Cd3MgS3Se [Cm] / PBEsol / formation energy from the elements: -0.81 eV atom⁻¹
Y2InSn [Amm2] / HSE06 / theoretical energy gap: 0.00 eV